Calculated properties

* CeCoC2 (Cc): r²SCAN volume per atom 12.8 Å3/atom
* V4Ir5Al (P4/mmm): r²SCAN volume per atom 13.7 Å3/atom